Calculated properties

tetragonal Na2AuSbTe4 in I-42m, no. 121
functional: r2SCAN+rVV10
density ρ: 6.27 g/cc
energy relative to competing phases: 144 meV per atom
cohesive energy per atom: 2.72 eV per atom
DOS(E_F): 0.18 per eV per atom

monoclinic KAsS2 in Cc, no. 9
functional: HSE
calculated E_g^dir: 3.09 eV

orthorhombic Y6B7F6 in Amm2, no. 38, compare: mixture
functional: RPBE against the same mixture
E_RPBE(compound) − E_RPBE(competing-phase mixture): 62 meV per atom

orthorhombic Hg3TeS2 in Imm2, no. 44, temperature: 300, doping: 20
functional: r²SCAN
conductivity effective mass at an electron concentration of 10²⁰ cm⁻³ and 300 K: 0.23 m_0
Fermi surface complexity factor at 300 K for an electron concentration of 10²⁰ cm⁻³: 0.6
peak thermoelectric power factor (PF) for electrons along the most favorable axis at 300 K with a constant relaxation time of 10 fs: 1.9 μW/(cm K²)
inertial (conductivity) effective mass at 300 K with 10²⁰ holes/cm³: 0.44 m_0
Fermi surface complexity factor at 300 K for a hole concentration of 10²⁰ cm⁻³: 2.8
maximum p-type power factor along the best axis at 300 K (τ = 10 fs): 17.6 μW/(cm K²)

orthorhombic sodium alanate in Cmc21, no. 36
functional: r²SCAN
total magnetic moment per atom: 0.00 Bohr magnetons per atom

orthorhombic Na2Pb2O5 in Cmcm, no. 63
functional: r²SCAN
density ρ: 7.31 g/cc
energy relative to competing phases: 18 meV per atom
cohesive energy per atom: 3.74 eV per atom

B2 IrAl in Pm-3m, no. 221
functional: r²SCAN
TDDFT absorption depth at 30.4 nm: 18.9 nm
TDDFT absorption depth at 58.4 nm: 7.2 nm
reflectivity at 30.4 nm (TDDFT): 1.62 %
reflectivity at 58.4 nm (TDDFT): 21.6 %

marcasite-type osmium diphosphide, temperature: 300, grain: 50
functional: Boltzmann equation in PET-MAD, on a structure that the potential relaxed and DFT didn't
direction-averaged lattice thermal conductivity at 300 K from the phonon BTE with a machine-learning interatomic potential: 36.49 W m-1 K-1
phonon thermal conductivity in the direction of highest conductivity at 300 K from Boltzmann transport calculations with an ML potential: 37.67 W m-1 K-1
κ_L along the lowest-κ direction at 300 K (MLIP, BTE): 35.46 W m-1 K-1
ratio of κ_L along the most conductive direction to that along the least conductive at 300 K (Boltzmann transport, ML interatomic potential): 1.06
isotopically pure mean κ_L at 300 K (MLIP, BTE): 37.17 W m-1 K-1
MLIP-BTE average phonon linewidth normalized by frequency at 300 K: 0.5 %

orthorhombic NbMo2ReTe8 in Pmm2, no. 25
functional: rev-vdW-DF2
cell volume per atom: 25.6 Å3/atom

monoclinic RbKSiO3 in P21, no. 4
functional: r²SCAN
cell volume per atom: 16.7 Å3/atom

CdGe(PO4)2 in C2/m
functional: GW (G₀W₀@r2SCAN)
calculated bandgap: 6.08 eV

rhombohedral Ca3Cu2S2F4 in R-3m, no. 166
functional: optB86b-vdW
calculated E_g^dir: 1.78 eV

ThIr2Ge2 in P4/nmm
functional: r²SCAN
cell volume per atom: 18.4 Å3/atom

SnNbSe2 in P-6m2
functional: r²SCAN
ΔE_f: -0.76 eV per atom

BPN2 in Pmn21
functional: HSE
ΔE_f: -0.60 eV per atom

trigonal CaLa4Ti4O15 in P-3c1, no. 165, (10-11) surface
functional: r²SCAN
surface energy σ: 1.22 J m⁻²

tetragonal ScHf3Cd4 in I4/mmm, no. 139
functional: r²SCAN
remark: the magnetic order is undecided
total magnetic moment per atom: 0.10 Bohr magnetons per atom

OsB2 in R-3m
functional: r²SCAN
density ρ: 13.02 g/cc
cohesive energy per atom: 6.98 eV per atom
DOS(E_F): 0.375 per eV per atom
experiment: OsB2 (orthorhombic, Pmmn): density = 12.83 g/cm³ (theoretical density from lattice)

rhombohedral GeCl3 in R-3, no. 148
functional: r2SCAN+D4
ΔE_f: -1.06 eV per atom

orthorhombic NaSrSb in Pnma, no. 62
functional: HSE
total magnetic moment per atom: 0.00 Bohr magnetons per atom

rhombohedral Ba2NiTiO6 in R-3m, no. 166
functional: r2SCAN+rVV10
ΔE_f: -2.76 eV per atom

trigonal Rb2Cd2Si2O7 in P-31m, no. 162
functional: r²SCAN
total magnetic moment per atom: 0.00 Bohr magnetons per atom

tetragonal BaIn2Po4 in I422, no. 97
functional: HSE
calculated bandgap: 0.77 eV

hexagonal Ra2SrBr6 in P-62m, no. 189
functional: r2SCAN+rVV10
remark: without LO-TO splitting
highest optical phonon frequency at Γ: 146 cm⁻¹